DFT results

C11b FeAl₂; r²SCAN; incompressibility 126 GPa
(011̄2) 1:2 ordered perovskite barium calcium niobate surface; r2SCAN+rVV10; electron affinity (semilocal DFT) 2.26 eV; semilocal IP 5.58 eV